OsSi [Pm-3m], antisite disorder, long-range order parameter 0.75, where 1 is ordered and 0 random
functional: DFT-PBEsol
remark: the lattice partly rebuilt itself on relaxing
typical nearest-neighbour Os–Os separation: 2.80 Å
typical distance d(Os–Si) to the closest Si atom: 2.43 Å
typical nearest-neighbour Si–Si separation: 2.64 Å